We ran DFT-r2SCAN on Bi on Si's site next to C on Si's site in diamond cubic Si (Fd-3m) (charge 0, C3v symmetry, local vibrational mode: the only one, 2-fold degenerate) and found that its harmonic frequency ω is 687 cm-1, its harmonic vibrational frequency (64-site supercell, single k-point) is 692 cm-1 and its harmonic wavenumber ν̃ with the defect's carbon-12 atom replaced by carbon-13 is 665 cm-1.
When a vacancy of O next to interstitial H in alpha-quartz SiO2 (P3221) (charge -1, C1 symmetry, local vibrational mode: the highest of 2, mainly a stretch of Si-H) is calculated with HSE06 at r²SCAN's lattice, the harmonic frequency ω is 1998 cm-1.